Computed values

1. gas-phase reaction AgI → Ag + I: ωB97M-V//PBE0-D3(BJ) bond dissociation enthalpy at 298 K 236.2 kJ/mol, Gibbs energy of reaction at 298 K and 1 bar 210 kJ/mol, Gibbs energy of reaction at 500 K and 1 bar 191 kJ/mol, Gibbs energy of reaction at 700 K and 1 bar 173 kJ/mol
2. monoclinic HfO2(001) between Ti3AlC(001) electrodes, C atom (bonded to 6 Ti at 2.02 to 2.15 Å; 2.0 Å into the electrode from the electrode's outer plane) in a stack: r²SCAN ΔSCF (remark: atoms' shifts narrowly missed their lab check; one small model of the interface; the stack's own moments are left out) core-level C 1s binding energy (from the Fermi level, calibrated to one measured line) 282.00 eV, core-level C 1s binding-energy shift (relative to the mean line inside the electrode) 0.02 eV
3. amorphous phase of AlN, one Ne atom: PBE0-D3(BJ) on r²SCAN+rVV10 geometries (remark: not checked against measurements; a learned potential made the glass) barrier to permeation (highest point of the easiest path through the glass, relative to the free gas, median over 5 cells) 4.11 eV
4. third transition state in the aqueous cleavage of the Si-N bond of Si(NHSiH3)3-NH2 (a cluster model of silicon nitride) by HF with H3O⁺, 3 further explicit waters, etchant at 1 mol/L, its parts already together, associative path; at this point: Si-N breaks: B3LYP-D4/C-PCM Si-N distance (bond to the leaving group) 2.828 Å, magnitude of the imaginary frequency 61 cm-1
5. 3C-SiC, substitutional calcium on the carbon site (CaC): HSE06 (remark: a less sure level) zero phonon line (electron capture at charge +3) 1.22 eV, relaxation energy (electron capture at charge +3) 0.15 eV, mean phonon energy (electron capture at charge +3) 85 meV, lower bound on the Huang Rhys factor (electron capture at charge +3) 1.8, classical barrier to nonradiative capture (electron capture at charge +3) 1.92 eV, emission peak if radiative (electron capture at charge +3) 1.07 eV
6. gaseous IrOF4, name: tetrafluorooxoiridium: CCSD(T)//ωB97X-D3(BJ) (remark: not checked against measurements) adiabatic ionization energy 11.36 eV, vertical electron affinity 3.81 eV, adiabatic electron affinity 4.53 eV, anion vertical detachment energy 5.11 eV
7. the second transition state in the aqueous cleavage of the Ge-O bond of Ge(OH)3-OSiH3 (a cluster model of SiGe's oxide) by acetic acid, 3 further explicit waters, etchant at 1 mol/L, associative path; at this point: H transfer: B3LYP-D4/C-PCM Ge-O distance (bond to the leaving group) 1.978 Å, magnitude of the imaginary frequency 454 cm-1
8. reaction 3/2 [RhCl(PF3)2]2(g) + 11/2 SiH4(g) → Rh3Si4(s) + 6 PF3(g) + 3/2 SiCl2(g) + 11 H2(g): rev-vdW-DF2 (remark: this method missed its lab check, putting depositions too far uphill) electronic reaction energy -2.79 eV, reaction free energy with each gas at 1 bar (200 °C) -10.88 eV, reaction free energy with each gas at 1 bar (300 °C) -12.39 eV, reaction free energy with each gas at 1 bar (400 °C) -13.90 eV
9. wurtzite GaN in P63mc, substitutional platinum on the gallium site (PtGa), M_tot = 1 μ_B at q = +2, M_tot = 2 μ_B at q = +1: HSE06 + one-dimensional multiphonon theory (remark: such values missed their lab check badly, and real capture can be far faster) direct multiphonon capture cross-section at 300 K (hole capture at charge +1) 9.2e-17 cm², direct multiphonon capture cross-section at 150 K (hole capture at charge +1) 2.3e-17 cm², direct multiphonon capture cross-section at 450 K (hole capture at charge +1) 1.6e-16 cm², direct multiphonon capture coefficient at 300 K (hole capture at charge +1) 9.3e-10 cm³/s, activation energy of the capture cross-section near 300 K (hole capture at charge +1) 0.04 eV
10. hydroxylated (0001) surface of α-Al2O3 with a bridging OH density of 15.3 nm⁻², C atom (bonded to 3 H and In; one of 3 alike) of intact adsorbed InMe3, areal coverage of 0.73 per square nanometer: PBEsol ΔSCF on r²SCAN+rVV10 geometries (remark: not checked against measurements) core-level C 1s binding-energy shift (relative to C bonded to 3 H and In in gaseous InMe3) -1.44 eV
11. gaseous GeCl3(OAc)⁻, doublet, anion of: (acetato)trichlorogermane: ωB97X-D3(BJ) Hirshfeld charge on the Ge atom 0.30 e, least positive Hirshfeld charge on one Cl atom -0.33 e, most positive Hirshfeld charge on one Cl atom -0.27 e, Hirshfeld charge on the acetato ligand -0.37 e, Hirshfeld spin population on the Ge atom 0.44, lowest Hirshfeld spin population on one Cl atom 0.07
12. aqueous cleavage of the Si-O bond of SiF2-O in the ring SiF2O(SiH2O)3 (a cluster model of SiO2) by F⁻, associative pathway, 3 additional explicit waters, etchant concentration 1 mol/L: ωB97M-V/SMD//B3LYP-D4 (remark: this method missed its lab check; in ωB97M-V/SMD it lies below a neighboring minimum, so is no barrier from that side) Gibbs energy of the first transition state relative to the separated reactants (Si-F forms, 25 °C) 12.5 kJ/mol